Simulation summary

rev-vdW-DF2 gives K2NiF4-type potassium tetrafluorozincate a net magnetization of 0.00 μB/atom. r2SCAN+rVV10 predicts that potassium difluoroiodate [P2_1] has a net magnetization of 0.00 μB/atom. r2SCAN+U gives Ba2CoCrO6 [Fm-3m] a net magnetization of 0.00 μB/atom. r²SCAN gives KPt3Pb4 [R-3m] a net magnetization of 0.00 μB/atom. GGA-PBEsol predicts that SnSbTe [P3m1] has a net magnetization of 0.00 μB/atom. r²SCAN gives Ca2GaTaO6 [P21/c] a net magnetization of 0.00 μB/atom. r²SCAN gives B2 LaCd a net magnetization of 0.21 μB/atom. r²SCAN gives ordered Cs0.2Li0.8Cl [Amm2] a net magnetization of 0.00 μB/atom. r2SCAN+rVV10 predicts that Ba2Cd2As3 [C2/m] has a net magnetization of 0.00 μB/atom. r²SCAN predicts that Be2C [Fm-3m] has a net magnetization of 0.00 μB/atom. r²SCAN predicts that lead titanate [Amm2] has a net magnetization of 0.00 μB/atom. r²SCAN gives Zr3Re4Os5 [P3m1] a net magnetization of 0.00 μB/atom.